Crystal, Space group, Case, Method, Remark, Result
the aqueous cleavage of the In-N bond of InF2(H2O)-NHIn(OH)2(H2O) (a cluster model of InN) by HF with H3O⁺, -, "3 further explicit waters, etchant at 1 mol/L, its parts already together, a path on which the metal first binds the new group", r²SCAN-D4/SMD//B3LYP-D4, "this method missed its lab check; includes the metal's uptake of water; the metal may hold too few waters; forms with a further bridge, which can be much lower, were left out", "complexation free energy at 25 °C (reactant complex minus separated reactants) -125.2 kJ mol⁻¹; ΔG_TS1 relative to the sum of the isolated reactants (In–F bond making, T = 25 °C) -101.9 kJ mol⁻¹; Gibbs free energy of the intermediate (bond intact, new non-water ligand on the metal) relative to the separated reactants at 25 °C -139.6 kJ mol⁻¹; free energy of the second transition state (In–N bond breaking and 2 hydrogen transfers) with respect to the isolated reactants at 25 °C -61.7 kJ mol⁻¹; G(product complex) − G(separated reactants) at 25 °C -158.5 kJ mol⁻¹"
"(0001)-cut slab of B4 (wurtzite, P63mc) ZnO with 6 cationic layers and vacuum on both sides", -, "2×2 supercell, 3 NH2⁻ adsorbed on the positive surface and as many H⁺ on the negative surface per 36 Å² cell", r²SCAN+rVV10, not checked against measurements; the relaxation didn't fully converge, average bond length d_avg of O coordinated to 3 metal atoms at the surface with negative polarization charge 1.91 Å; mean QTAIM charge of O coordinated by 3 cations at the negative-polarization surface -1.26 e; average cation–OH bond length for 3-fold coordinated OH on the negative polar surface 2.05 Å; mean q_Bader of OH bound to 3 cations (P− surface) -0.72 e
amorphous HfO2/monolayer WS2 stack, -, O atom (bonded to 4 Hf at 2.09 to 2.69 Å; 2.7 Å from the defect's centre; 3.4 Å into the amorphous HfO2 from the interface) at an O dangling bond (backed by one Hf) (charge -1; 2.0 Å into the amorphous HfO2 from the interface) in a stack, r²SCAN ΔSCF on HSE06+D3(BJ) geometries, atoms' shifts narrowly missed their lab check; one small model of the interface, "ΔBE (O 1s, same atom, with defect minus without) -0.24 eV"
an N vacancy near the interface of pseudomorphic Al0.5Ga0.5N on GaN(0001), -, "1.5 Å into the Al0.5Ga0.5N from interface 2, the N face, (000-1), of GaN against Al0.5Ga0.5N, at a site bonded to 2 Al + 2 Ga", HSE, one site in one model; this method missed its lab check, +1/0 CTL relative to the Al0.5Ga0.5N VBM 3.56 eV; conduction band minimum of Al0.5Ga0.5N minus the (+1/0) charge transition level 0.58 eV
the gas-phase abstraction Zr(N(CH3)2)4 + OH → Zr(CH3NCH2)(N(CH3)2)3 + H2O, -, -, ωB97M-V//ωB97X-D3(BJ), this method missed its lab check on transition metals' reaction enthalpies, molar reaction enthalpy ΔrH at T = 298 K -124.7 kJ mol⁻¹; ΔG of reaction at 100 °C and 1 bar -127.7 kJ mol⁻¹; ΔG of reaction at 200 °C and 1 bar -129.2 kJ mol⁻¹; ΔG of reaction at 300 °C and 1 bar -130.8 kJ mol⁻¹; ΔG of reaction at 400 °C and 1 bar -132.5 kJ mol⁻¹
a-InGaZnO4 at a low density of 5.24 g/cm³, -, "O atom (bonded to 1 In and 2 Ga; to 2 In and 2 Ga without the defect; 1.68 Å from the defect) at an O vacancy (charge +2; the missing O was bonded to 1 In and 2 Ga; nearest metals Ga at 2.0 Å, In at 2.6 Å, Zn at 2.8 Å, Ga at 2.8 Å and Ga at 3.2 Å)", r²SCAN, "not checked against measurements; a learned potential made the glass; includes a lasting rearrangement of the glass; without the cell's charged background, about 0.2 eV higher per unit of positive charge; with the core hole its sign may differ", initial-state ΔBE(O 1s) vs. the O mean in the defect-free film 0.47 eV; initial-state O 1s core-level shift (CLS) from the same atom's binding energy in the pristine structure 0.27 eV
hydroxyl-covered hexagonal La2O3(0001) bearing 10.0 OH groups per square nanometer, -, "surface O atom (bonded to H and La, and to Al of the adsorbate; 0.2 Å above the adsorbate-free surface's top heavy atom) beside the adsorbed product of the step O-H* + O-AlMe2* → (O)2AlMe* + CH4 (earlier: AlMe3 monomer binds at O-H and loses Me as CH4), adsorption density 0.83 nm⁻²", r²SCAN ΔSCF on r²SCAN+rVV10 geometries, "its lab check passed, but had no case like this; one of several forms of this termination; the surface is metastable, as it has a lower form; the product may have lower forms; a little less sure, as it converged slowly", "O 1s core-level binding energy (CLBE, from the surface's pre-adsorption vacuum level, aligned to one measured peak) 535.39 eV"
"initially bare α-MoO3(010), after replacing 5.4 O per nm² by S", -, simulation cell with a 1.29 nm² cross-section parallel to the surface, r²SCAN+rVV10, the slab may be too thin, Ev of the slab's upper half relative to E_vac -7.46 eV; conduction band edge of the slab's upper half on the absolute (vacuum) scale -5.48 eV
HfZrO4 (HZO), Pc, "hydrogen in an interstitial position neighboring substitutional lanthanum on the zirconium site, polar orthorhombic phase, Hf and Zr in alternate (001) planes, charge -1, spin 1/2, about C1 symmetry, nucleus: Zr with 7 O at 2.08 to 2.21 Å, 3.29 Å from the atom with the most spin", PBEsol on HSE06 geometries, "hardly checked against measurements for such a metal; this charge is never the stable one; much of the isotropic part may be the PAW potential's error; the isotropic part is numerically unsure by about 3 MHz; the orbital term is left out, and may be large; the isotropic part lacks core polarization", ⁹¹Zr isotropic hyperfine coupling constant 22.2 MHz
rhombohedral LAO, R-3c, tungsten in an interstitial position, r²SCAN, the spin is unsure; a lower state may be missing, number of singly occupied orbitals in the +2 charge state 2; number of singly occupied orbitals in the -1 charge state 1; μ_W in the PAW sphere at defect charge state q = +2 1.39 μ_B; μ_W in the PAW sphere at defect charge state q = -1 0.80 μ_B
gaseous MnCp(CO)2(N2)⁺, -, "doublet, cation of: dicarbonyl(cyclopentadienyl)(dinitrogen)manganese", B2GP-PLYP-D3(BJ)//ωB97X-D3(BJ), -, ΔE_elec (quartet − doublet) 0.67 eV; ΔEel(sextet − doublet) 0.71 eV
cyclo-CCHCHCHCHCH adsorbed on Ir(100), -, -, rev-vdW-DF2, -, shortest adsorbate-to-substrate C–Ir bond distance 1.96 Å; longest C-C bond length in the adsorbate 1.49 Å
a-InGaZnO (In:Ga:Zn = 1:2:1), -, "O atom (bonded to 3 Ga and 1 Zn; 3.17 Å from the defect) at an O vacancy (charge +2; the missing O was bonded to 1 In and 2 Ga; nearest metals In at 2.4 Å, Ga at 2.4 Å, Zn at 2.7 Å, Zn at 2.8 Å and Zn at 3.0 Å)", HSE06 on r²SCAN geometries, "such values missed their lab check; a learned potential made the glass; the sign means little, as η is near 1", ¹⁷O quadrupole coupling C_Q (eQV_zz/h) -1.74 MHz
dangling bond of Si3≡Si• type near the Si(001)/Al2O3 interface, -, "0.5 Å into the Si from interface 2, the lower (001) face of Si against Al2O3, total charge 0, reaction: Si-H → bare Si + H on a nearby anion", r²SCAN, one path at one site in one model; the same calculation in HSE06 missed its lab check, forward reaction barrier 1.83 eV; reverse barrier 0.76 eV; energy change of the reaction (products minus reactants) 1.07 eV
a-InGaZnO (In:Ga:Zn = 5:1:3), -, "Ga atom (bonded to 4 O; 3.65 Å from the defect) at an O vacancy holding one H (charge -1; as H on metal; the missing O was bonded to 2 In and 2 Zn; nearest metals Zn at 1.7 Å, Zn at 2.0 Å, In at 2.3 Å, In at 2.4 Å and Ga at 3.5 Å)", HSE06 on r²SCAN geometries, "such values missed their lab check; a learned potential made the glass; it may ionize in a larger cell; metals trap two of the electrons, and in HSE06 such forms are almost never as stable as charge +1", ⁷¹Ga QCC (C_Q) -7.1 MHz
AlN (aluminum nitride), -, "substitutional lithium on the aluminum site neighboring substitutional beryllium on the aluminum site, most stable configuration of each charge state", HSE, not checked against measurements, "ΔE_form at ε_vol = -1.5% (hydrostatic), q = -1, EF at VBM -11 meV; ΔE_form at ε_vol = +1.5% (hydrostatic), q = -1, EF at VBM -4 meV; change in defect formation energy at -2% biaxial strain in the (001) plane for charge state -1, with the Fermi level at the VBM 196 meV; change in defect formation energy at +2% biaxial strain in the (001) plane for charge state -1, with the Fermi level at the VBM -309 meV; strain-induced shift in formation energy for the lowest-energy defect orientation, uniaxial stress along [100], -1% strain, q = -1, EF = E_VBM 34 meV; strain-induced shift in formation energy for the lowest-energy defect orientation, uniaxial stress along [100], +1% strain, q = -1, EF = E_VBM -66 meV"
W–O bond cleavage in WO2(OH)-OWO2OH (a cluster model of WO3) by H2PO4⁻ in aqueous solution, -, "3 addl. explicit H2O, 1 M etchant, alt. path (not lowest found), ligand association at the metal first", PBE0-D3(BJ)/SMD//B3LYP-D4, "this method missed its lab check; the metal has fewer neighbors than in many solids, so may react far more easily than its film; the metal may hold too few waters; ωB97M-V's barriers on metals are below measured ones; forms with a further bridge, which can be much lower, were left out", activation free energy at 25 °C (largest rise from the reactants or any earlier minimum) 40.1 kJ mol⁻¹
"hydroxylated (101) surface of α-cristobalite SiO2, 4.9 OH nm⁻², all single silanols", -, "reaction O-H* + Mn(iPr-amd)2 → O-Mn(iPr-amd)* + HiPr-amd (first ligand exchange; iPr-amd = N,N'-diisopropylacetamidinato), cell cross-section 1.63 nm² parallel to the surface", transition-state theory on HSE06-D3(BJ)//r²SCAN+rVV10, r2SCAN+rVV10 missed its lab check on barriers; a lower path may exist; a second program differs on some of this step's energies; the products lie above the transition state, "log₁₀ of the first-order rate constant for reaction from the adsorbed state, in s⁻¹, at 100 °C 12.0"
"Co interstitial in hydrogenated amorphous silicon carbonitride (a-SiCN:H, 21 at.% H)", -, "charge state q = +3, lowest-energy site per supercell, averaged over supercells", r²SCAN, the glass is a bond-switching model; the guest binds to a flaw of the glass in some cells, Bader charge on the Co atom 0.69 e; total spin moment M_tot 2 μ_B
GaSb, F-43m, "in biaxial tension in (100), equal strains in the plane, free along its normal", r²SCAN, -, elastic strain energy per atom under a biaxial strain of 12% 173.2 meV/atom; elastic strain energy per atom under a biaxial strain of 14% 221.9 meV/atom; elastic strain energy per atom under a biaxial strain of 16% 271.3 meV/atom; elastic strain energy per atom under a biaxial strain of 18% 319.8 meV/atom; elastic strain energy per atom under a biaxial strain of 20% 363.6 meV/atom
amorphous indium zinc oxide with an atomic In:Zn ratio of 1:5, -, "O atom (bonded to 1 In and 3 Zn; 2.59 Å from the defect) at interstitial H (charge -1; as H on metal; nearest metals Zn at 1.7 Å, Zn at 1.7 Å, Zn at 2.6 Å, In at 2.6 Å and In at 3.3 Å)", r²SCAN, such values missed their lab check; a learned potential made the glass; usually not the lowest form at this charge, ¹⁷O quadrupole coupling C_Q (eQV_zz/h) -2.75 MHz; quadrupole asymmetry parameter η 0.81
CCHCH2CHCCHCH2CO* + O* → CCHCH2CHCCHCHCO* + OH* on Pt(111), -, -, RPBE//rev-vdW-DF2, -, activation barrier with respect to the separately adsorbed reactants 1.23 eV
adsorbate-free Ta(110), -, "N atom (bonded to H and 2 Si, and to Ta of the surface) of intact adsorbed SiMe3(NHSiMe3), adsorption density 0.81 nm⁻²", RPBE ΔSCF on r²SCAN+rVV10 geometries, "its lab check passed, but had no case like this", "N 1s BE (vs. EF, one-point calibration to experiment) 398.86 eV"
amorphous indium gallium oxide with an atomic In:Ga ratio of 1:5, -, "Ga atom (bonded to 4 O at 1.85 to 1.89 Å) (the highest in coupling of 3 such), defect-free, melt-quenched sample 7", LAK on r²SCAN geometries, such values missed their lab check; a learned potential made the glass, ⁷¹Ga QCC (C_Q) 21.9 MHz